DFT results

formula	symmetry	system	theory	remark	result
MgZn$_5$O$_6$	P3m1, trigonal	+1% [1$\bar{1}$00] uniaxial strain	r²SCAN	-	energy relative to the unstrained cell 0.385 meV/atom; uniaxial stress, positive in tension 1.224 GPa
Mo$_3$CrN$_4$	P2/m, monoclinic	(001) biaxial strain, ε = +3%	PET-OMat-S (machine-learned potential)	-	energy relative to the unstrained cell 25.55 meV/atom; mean in-plane stress, positive in tension 13.27 GPa
ordered GaTe$_{0.25}$Se$_{0.5}$S$_{0.25}$	P3m1, trigonal	(0001) biaxial strain, ε = -1.2%	DFT-LDA	-	energy relative to the unstrained cell 2.509 meV/atom; mean in-plane stress, positive in tension -1.435 GPa
ordered Ge$_{0.5}$Si$_{0.5}$O$_2$	C2, monoclinic	-3% [001] uniaxial strain	MACE-MPA-0 (machine-learned potential)	-	energy relative to the unstrained cell 2.072 meV/atom; uniaxial stress, positive in tension -1.361 GPa
2H-zinc(II) sulfide	-	+1.6% [11$\bar{2}$0] uniaxial strain	Stillinger-Weber (force field)	-	energy relative to the unstrained cell 0.928 meV/atom; uniaxial stress, positive in tension 0.970 GPa
Ge$_2$SiN$_4$	Cc, monoclinic	(001) biaxial strain, ε = +1.5%	PET-OMAD-S (machine-learned potential)	-	energy relative to the unstrained cell 6.411 meV/atom; mean in-plane stress, positive in tension 6.174 GPa
HfSn2SSe5	-	sheet, -0.5% uniaxial strain along a shortest lattice vector	GGA-PBE	-	energy relative to the unstrained cell 0.212 meV/atom; uniaxial stress, positive in tension -0.308 N/m
orthorhombic perovskite barium titanium oxide	-	+3% [010] uniaxial strain	GGA-PBEsol	-	energy relative to the unstrained cell 6.680 meV/atom; uniaxial stress, positive in tension 5.523 GPa
ZnV2O4	I41/amd	+1.2% uniaxial strain along [110]	PET-OMat-S (machine-learned potential)	doubtful	energy relative to the unstrained cell 0.511 meV/atom; uniaxial stress, positive in tension 1.218 GPa
WGeSiO$_6$	P2, monoclinic	(001) in-plane biaxial strain of +2%, no out-of-plane cell relaxation	PET-MAD-S 1.6 (machine-learned potential)	-	energy relative to the unstrained cell 7.905 meV/atom; mean in-plane stress, positive in tension 3.899 GPa
TiTaGe$_2$Si$_2$	F222, orthorhombic	(001) in-plane biaxial strain of +1.6%, no out-of-plane cell relaxation	MACE-MPA-0 (machine-learned potential)	-	energy relative to the unstrained cell 9.630 meV/atom; mean in-plane stress, positive in tension 6.072 GPa
WRuO$_4$	Cmmm, orthorhombic	(010) biaxial strain, ε = -2%	PET-MAD-S 1.6 (machine-learned potential)	-	energy relative to the unstrained cell 16.68 meV/atom; mean in-plane stress, positive in tension -13.03 GPa
Cd2ZnS2Se	I-4m2	+1% biaxial strain in the (001) plane	WC	-	energy relative to the unstrained cell 0.790 meV/atom; mean in-plane stress, positive in tension 0.550 GPa
ScInY$_2$O$_6$	R3, rhombohedral	(10$\bar{1}$0) biaxial strain, ε = -2%	GGA-PBEsol	-	energy relative to the unstrained cell 7.583 meV/atom; mean in-plane stress, positive in tension -4.440 GPa
ordered Ge$_{0.75}$Sn$_{0.25}$	P$\bar{4}$m2, tetragonal	-2.4% [110] uniaxial strain	PET-OMAD-S (machine-learned potential)	-	energy relative to the unstrained cell 2.446 meV/atom; uniaxial stress, positive in tension -1.229 GPa
AgAlSSe	R3m, rhombohedral	(0001) biaxial strain, ε = -1.5%	r2SCAN+D3(BJ)	-	energy relative to the unstrained cell 2.384 meV/atom; mean in-plane stress, positive in tension -1.091 GPa
SiSn	R-3m	-1% biaxial strain in the (11-20) plane	PET-OMat-S (machine-learned potential)	-	energy relative to the unstrained cell 1.909 meV/atom; mean in-plane stress, positive in tension -1.151 GPa
FeSb3	Im-3	-1.6% uniaxial strain along [111]	MACE-MPA-0 (machine-learned potential)	-	energy relative to the unstrained cell 1.854 meV/atom; uniaxial stress, positive in tension -1.508 GPa
ordered In$_{0.25}$Ga$_{0.25}$Al$_{0.5}$N	P$\bar{4}$2m, tetragonal	-0.8% [001] uniaxial strain	PET-OMat-S (machine-learned potential)	-	energy relative to the unstrained cell 0.332 meV/atom; uniaxial stress, positive in tension -1.135 GPa
ordered Sn$_{0.8}$Ge$_{0.2}$Se$_{0.2}$Te$_{0.8}$	R3m, rhombohedral	(0001) biaxial strain, ε = +1.2%	GGA-PBEsol	-	energy relative to the unstrained cell 1.815 meV/atom; mean in-plane stress, positive in tension 0.858 GPa
Zn₃SSeTe	Cm	-0.8% strain applied along the [010] axis	GGA-PBE	-	energy relative to the unstrained cell 0.444 meV/atom; uniaxial stress, positive in tension -0.604 GPa
Ba$_3$ZrTi$_2$O$_9$	P4/mmm, tetragonal	(001) biaxial strain, ε = -1%	PET-MAD-S 1.6 (machine-learned potential)	-	energy relative to the unstrained cell 2.938 meV/atom; mean in-plane stress, positive in tension -3.566 GPa
ordered Hf$_{0.5}$Ti$_{0.5}$B	Pmc2$_1$, orthorhombic	(001) in-plane biaxial strain of -4.5%, no out-of-plane cell relaxation	PET-OMat-S (machine-learned potential)	-	energy relative to the unstrained cell 81.83 meV/atom; mean in-plane stress, positive in tension -27.18 GPa
Si2N2O	Cmc21	-3% biaxial strain in the (010) plane	PET-OMat-S (machine-learned potential)	-	energy relative to the unstrained cell 22.10 meV/atom; mean in-plane stress, positive in tension -9.624 GPa